Computed values

wurtzite CdSe (P6$_{3}$mc, hexagonal), substitutional Ir on the Cd site; r²SCAN+rVV10 (remark: this charge state isn't settled); nearest-neighbor Ir-Se distance (charge state +1) 2.43 Å; off-centre displacement of the Ir atom at charge +1 0.03 Å